With r2SCAN meta-GGA, we obtain for CaBi2O4 in C2/c a shear elastic modulus of 21 GPa and a Young modulus of 52 GPa.
Calculations on SrB4O7 in Pmn21 with r2SCAN meta-GGA yield a shear elastic modulus of 131 GPa and a Young modulus of 310 GPa.
With r2SCAN meta-GGA, we obtain for CsTa13GaBi4 in P4mm a shear elastic modulus of 24 GPa and a Young modulus of 64 GPa.
Calculations on ZrAg6Al2 in I4/mmm with DFT (PBEsol) yield a shear elastic modulus of 41 GPa and a Young modulus of 110 GPa.
Calculations on GaTi21O11 in R3m with r2SCAN meta-GGA yield a shear elastic modulus of 119 GPa and a Young modulus of 296 GPa.
Calculations on BaSc2OsGe in P4/nmm with r2SCAN meta-GGA yield a shear elastic modulus of 33 GPa and a Young modulus of 83 GPa.
Calculations on MgRh2Ga in P4/mmm with r2SCAN meta-GGA yield a shear elastic modulus of 90 GPa and a Young modulus of 228 GPa.
Calculations on NiTi11O24 in C2/m with r2SCAN meta-GGA yield a shear elastic modulus of 65 GPa and a Young modulus of 176 GPa.